First-principles data

A Ga atom (bonded to 4 O; 2.70 Å from the defect) at interstitial H (charge -1; as a hydroxyl; nearest metals Ga at 2.4 Å, Ga at 2.7 Å, Ga at 2.8 Å, Ga at 2.9 Å and Ga at 3.1 Å) in Ga$_{2}$O$_{3}$ in the amorphous phase was studied in DFT (r2SCAN) (remark: not checked against measurements; a learned potential made the glass; metals trap two of the electrons, and in HSE06 such forms are almost never as stable as charge +1; without the cell's charged background, about 0.2 eV higher per unit of positive charge; with the core hole its sign may differ), where its Ga 1s binding energy shift in the initial-state approximation, relative to the Ga mean in the pristine film equals 0.31 eV and its change in the atom's initial-state Ga 1s binding energy on introducing the defect equals 0.12 eV.
A Ga atom (bonded to 5 O; 3.76 Å from the defect) at interstitial H (charge -1; as a hydroxyl; nearest metals In at 2.3 Å, Zn at 2.4 Å, In at 2.6 Å, In at 2.7 Å and In at 3.4 Å) in amorphous oxide with a metal composition of In:Ga:Zn = 4:1:1 was studied in DFT (r2SCAN) (remark: not checked against measurements; a learned potential made the glass; it may ionize in a larger cell; metals trap two of the electrons, and in HSE06 such forms are almost never as stable as charge +1; includes a lasting rearrangement of the glass; without the cell's charged background, about 0.2 eV higher per unit of positive charge; with the core hole its sign may differ), where its Ga 1s binding energy shift in the initial-state approximation, relative to the Ga mean in the pristine film equals -0.19 eV and its change in the atom's initial-state Ga 1s binding energy on introducing the defect equals -0.14 eV.
Within DFT (r2SCAN), a Ga atom (bonded to 5 O; to 4 O without the defect; 3.28 Å from the defect) at an O vacancy (charge +2; the missing O was bonded to 2 Ga and 1 Zn; nearest metals Ga at 1.8 Å, Zn at 2.0 Å, Ga at 2.1 Å, Ga at 3.3 Å and Ga at 3.7 Å) in InGaZnO$_{4}$ in a low-density amorphous state at 5.53 g/cm³ (remark: not checked against measurements; a learned potential made the glass; without the cell's charged background, about 0.2 eV higher per unit of positive charge; with the core hole its sign may differ) is found to have a Ga 1s binding energy shift in the initial-state approximation, relative to the Ga mean in the pristine film of 0.22 eV and a change in the atom's initial-state Ga 1s binding energy on introducing the defect of -0.02 eV.
A Ga atom (bonded to 5 O; 3.26 Å from the defect) at interstitial H (charge -1; as a hydroxyl; nearest metals In at 2.5 Å, In at 2.7 Å, Zn at 2.8 Å, Zn at 2.8 Å and In at 2.9 Å) in amorphous In-Ga-Zn oxide (In:Ga:Zn = 2:1:1) was studied in DFT (r2SCAN) (remark: not checked against measurements; a learned potential made the glass; the structure isn't a minimum in HSE06; metals trap two of the electrons, and in HSE06 such forms are almost never as stable as charge +1; includes a lasting rearrangement of the glass; without the cell's charged background, about 0.2 eV higher per unit of positive charge; with the core hole its sign may differ), where its Ga 1s binding energy shift in the initial-state approximation, relative to the Ga mean in the pristine film equals -0.04 eV and its change in the atom's initial-state Ga 1s binding energy on introducing the defect equals 0.41 eV.
Within DFT (r2SCAN), a Ga atom (bonded to 4 O; 3.95 Å from the defect) at interstitial H (charge +1; as a hydroxyl; nearest metals Ga at 2.4 Å, Zn at 2.5 Å, Ga at 2.9 Å, In at 3.0 Å and In at 3.0 Å) in amorphous oxide with a metal composition of In:Ga:Zn = 1:3:2 (remark: not checked against measurements; a learned potential made the glass; without the cell's charged background, about 0.2 eV higher per unit of positive charge; with the core hole its sign may differ) is found to have a Ga 1s binding energy shift in the initial-state approximation, relative to the Ga mean in the pristine film of 0.07 eV and a change in the atom's initial-state Ga 1s binding energy on introducing the defect of 0.12 eV.
Within DFT (r2SCAN), a Ga atom (bonded to 4 O; 3.39 Å from the defect) at interstitial H (charge -1; as H on metal; nearest metals Zn at 1.6 Å, Zn at 1.8 Å, Zn at 2.8 Å, Zn at 3.2 Å and Ga at 3.3 Å) in gallium zinc oxide (amorphous, 1 Ga per 2 Zn) (remark: not checked against measurements; a learned potential made the glass; usually not the lowest form at this charge; includes a lasting rearrangement of the glass; without the cell's charged background, about 0.2 eV higher per unit of positive charge; with the core hole its sign may differ) is found to have a Ga 1s binding energy shift in the initial-state approximation, relative to the Ga mean in the pristine film of -0.64 eV and a change in the atom's initial-state Ga 1s binding energy on introducing the defect of -0.03 eV.
A Ga atom (bonded to 5 O; 3.75 Å from the defect) at interstitial H (charge -1; as a hydroxyl; nearest metals Zn at 2.3 Å, In at 2.5 Å, Ga at 2.6 Å, In at 2.8 Å and In at 3.4 Å) in amorphous oxide with a metal composition of In:Ga:Zn = 3:2:1 was studied in DFT (r2SCAN) (remark: not checked against measurements; a learned potential made the glass; it may ionize in a larger cell; metals trap two of the electrons, and in HSE06 such forms are almost never as stable as charge +1; without the cell's charged background, about 0.2 eV higher per unit of positive charge; with the core hole its sign may differ), where its Ga 1s binding energy shift in the initial-state approximation, relative to the Ga mean in the pristine film equals 0.35 eV and its change in the atom's initial-state Ga 1s binding energy on introducing the defect equals 0.05 eV.
A Ga atom (bonded to 4 O; 3.73 Å from the defect) at interstitial H (charge -1; as H on metal; nearest metals Zn at 1.6 Å, In at 2.0 Å, Zn at 3.0 Å, Ga at 3.1 Å and Zn at 3.2 Å) in amorphous In-Ga-Zn oxide (In:Ga:Zn = 5:1:6) was studied in DFT (r2SCAN) (remark: not checked against measurements; a learned potential made the glass; usually not the lowest form at this charge; without the cell's charged background, about 0.2 eV higher per unit of positive charge; with the core hole its sign may differ), where its Ga 1s binding energy shift in the initial-state approximation, relative to the Ga mean in the pristine film equals 0.23 eV and its change in the atom's initial-state Ga 1s binding energy on introducing the defect equals 0.03 eV.
A Ga atom (bonded to 5 O; to 4 O without the defect; 3.68 Å from the defect) at an O vacancy holding one H (charge +1; as H on metal; the missing O was bonded to 3 In and 1 Ga; nearest metals In at 2.1 Å, Ga at 2.1 Å, In at 2.4 Å, In at 2.6 Å and In at 3.3 Å) in indium gallium oxide (amorphous, 2 In per 1 Ga) was studied in DFT (r2SCAN) (remark: not checked against measurements; a learned potential made the glass; without the cell's charged background, about 0.2 eV higher per unit of positive charge; with the core hole its sign may differ), where its Ga 1s binding energy shift in the initial-state approximation, relative to the Ga mean in the pristine film equals 0.01 eV and its change in the atom's initial-state Ga 1s binding energy on introducing the defect equals -0.25 eV.
Within DFT (r2SCAN), a Ga atom (bonded to 4 O; 3.79 Å from the defect) at interstitial H (charge +1; as a hydroxyl; nearest metals Ga at 2.4 Å, In at 2.6 Å, In at 2.6 Å, In at 2.9 Å and In at 3.2 Å) in indium gallium oxide (amorphous, 1 In per 1 Ga) (remark: not checked against measurements; a learned potential made the glass; without the cell's charged background, about 0.2 eV higher per unit of positive charge; with the core hole its sign may differ) is found to have a Ga 1s binding energy shift in the initial-state approximation, relative to the Ga mean in the pristine film of 0.46 eV and a change in the atom's initial-state Ga 1s binding energy on introducing the defect of 0.03 eV.
Within DFT (r2SCAN), a Ga atom (bonded to 4 O; 3.79 Å from the defect) at an O vacancy (charge +2; the missing O was bonded to 1 In, 1 Ga and 2 Zn; nearest metals Zn at 2.4 Å, In at 2.5 Å, Zn at 2.7 Å, Zn at 2.9 Å and Ga at 3.0 Å) in amorphous oxide with a metal composition of In:Ga:Zn = 1:1:2 (remark: not checked against measurements; a learned potential made the glass; includes a lasting rearrangement of the glass; without the cell's charged background, about 0.2 eV higher per unit of positive charge; with the core hole its sign may differ) is found to have a Ga 1s binding energy shift in the initial-state approximation, relative to the Ga mean in the pristine film of -0.17 eV and a change in the atom's initial-state Ga 1s binding energy on introducing the defect of -0.09 eV.
Within DFT (r2SCAN), a Ga atom (bonded to 4 O; 3.98 Å from the defect) at an O vacancy (charge 0; the missing O was bonded to 1 Ga and 3 Zn; nearest metals Zn at 2.1 Å, Zn at 2.1 Å, Zn at 2.5 Å, Ga at 2.6 Å and Ga at 3.1 Å) in amorphous oxide with a metal composition of In:Ga:Zn = 1:3:6 (remark: not checked against measurements; a learned potential made the glass; with the core hole its sign may differ) is found to have a Ga 1s binding energy shift in the initial-state approximation, relative to the Ga mean in the pristine film of 0.18 eV and a change in the atom's initial-state Ga 1s binding energy on introducing the defect of 0.10 eV.
A Ga atom (bonded to 5 O and 1 H; to 6 O without the defect; 1.83 Å from the defect) at an O vacancy holding two H (charge 0; as two H on metals; the missing O was bonded to 4 Ga; nearest metals Ga at 1.6 Å, Ga at 2.1 Å, Ga at 2.3 Å, Ga at 2.3 Å and Ga at 3.2 Å) in amorphous In-Ga oxide (In:Ga = 1:2) was studied in DFT (r2SCAN) (remark: not checked against measurements; a learned potential made the glass; with the core hole its sign may differ), where its Ga 1s binding energy shift in the initial-state approximation, relative to the Ga mean in the pristine film equals 0.11 eV and its change in the atom's initial-state Ga 1s binding energy on introducing the defect equals 0.23 eV.
A Ga atom (bonded to 4 O; 2.95 Å from the defect) at an O vacancy holding one H (charge +1; as H on metal; the missing O was bonded to 3 Ga; nearest metals Ga at 1.8 Å, Ga at 2.3 Å, Ga at 2.8 Å, Ga at 3.0 Å and Ga at 3.1 Å) in amorphous oxide with a metal composition of In:Ga:Zn = 1:4:1 was studied in DFT (r2SCAN) (remark: not checked against measurements; a learned potential made the glass; without the cell's charged background, about 0.2 eV higher per unit of positive charge; with the core hole its sign may differ), where its Ga 1s binding energy shift in the initial-state approximation, relative to the Ga mean in the pristine film equals 0.42 eV and its change in the atom's initial-state Ga 1s binding energy on introducing the defect equals 0.27 eV.
A Ga atom (with a share of the trapped electrons; neighbours O at 1.87, 1.94 and 2.11 Å; nearest metal Zn at 2.33 Å; 1.09 Å from the defect) at an O vacancy holding one H (charge -1; as H on metal; the missing O was bonded to 2 In and 1 Zn; nearest metals Ga at 1.1 Å, Zn at 1.8 Å, Zn at 2.0 Å, In at 3.3 Å and Zn at 3.4 Å) in amorphous oxide with a metal composition of In:Ga:Zn = 3:1:1 was studied in DFT (r2SCAN) (remark: not checked against measurements; a learned potential made the glass; it may ionize in a larger cell; metals trap two of the electrons, and in HSE06 such forms are almost never as stable as charge +1; without the cell's charged background, about 0.2 eV higher per unit of positive charge; with the core hole its sign may differ), where its Ga 1s binding energy shift in the initial-state approximation, relative to the Ga mean in the pristine film equals 0.19 eV and its change in the atom's initial-state Ga 1s binding energy on introducing the defect equals 0.23 eV.
Within DFT (r2SCAN), a Ga atom (bonded to 4 O; 2.23 Å from the defect) at interstitial H (charge -1; as H on metal; nearest metals In at 1.8 Å, Ga at 2.2 Å, Ga at 2.7 Å, Zn at 3.1 Å and In at 3.1 Å) in amorphous oxide with a metal composition of In:Ga:Zn = 1:2:1 (remark: not checked against measurements; a learned potential made the glass; usually not the lowest form at this charge; without the cell's charged background, about 0.2 eV higher per unit of positive charge; with the core hole its sign may differ) is found to have a Ga 1s binding energy shift in the initial-state approximation, relative to the Ga mean in the pristine film of -0.23 eV and a change in the atom's initial-state Ga 1s binding energy on introducing the defect of 0.06 eV.